DFT results

With ωB97M-V/SMD//B3LYP-D4, we obtain for the second transition state in the aqueous cleavage of the Si-C bond of SiF3-CH2CH2SiH3 (a cluster model of SiC or SiCO) by HF2⁻ (3 further explicit waters, etchant at 1 mol/L, associative path; at this point: Si-F forms and H transfer) a Si–C(leaving group) Wiberg bond index of 0.71, an IAO charge on the central Si atom of 1.91 e, a leaving C atom charge (IAO) of -0.73 e and a Wiberg bond index of the forming Si–F bond of 0.21.
With ωB97M-V/SMD//B3LYP-D4, we obtain for the second transition state in the aqueous oxidation of the Si-C bond of Si(OSiH3)(OH)2-CH3 (a cluster model of a low-k organosilicate) by HO2⁻ (3 further explicit waters, etchant at 1 mol/L, multistep oxidation; at this point: C-O forms, Si-C breaks, O-O breaks and H transfer) (remark: probably too high, as this functional overestimates saddles with a long O-O bond) a Si–C(leaving group) Wiberg bond index of 0.45, an IAO charge on the central Si atom of 1.82 e and a leaving C atom charge (IAO) of -0.77 e.